First-principles data

1. rutile SnO2 in P42/mnm, uniaxially strained by -1% along [001]: rigid-ion Morse (force field) (remark: without LO-TO splitting) highest zone-center phonon 860 cm⁻¹; vs experimental value: unstrained SnO2 (rutile, P42/mnm): highest zone-centre phonon = 777 cm⁻¹ (single crystal, B2g mode)
2. Heusler LuCu2In in Fm-3m: PET-OMAD-S (machine-learned potential) (remark: without LO-TO splitting) highest zone-center phonon 153 cm⁻¹
3. MgS2 in Pa-3: DFT (PBEsol) (remark: without LO-TO splitting) highest zone-center phonon 490 cm⁻¹
4. VTaNbC3 in I4mm: DFT (PBEsol) (remark: without LO-TO splitting) highest zone-center phonon 748 cm⁻¹
5. α-Ti, (0001) biaxial strain, ε = +0.8%: GFN1-xTB (tight binding) (remark: without LO-TO splitting) highest zone-center phonon 302 cm⁻¹
6. L12 Pt3Sn in Pm-3m, at 9 GPa: DFT (PBEsol) (remark: without LO-TO splitting) highest zone-center phonon 194 cm⁻¹
7. IrCu in P4/mmm: DFT (PBE) (remark: without LO-TO splitting) highest zone-center phonon 250 cm⁻¹
8. C15 Laves phase BaPd2 in Fd-3m: DFT (PBEsol) (remark: without LO-TO splitting) highest zone-center phonon 201 cm⁻¹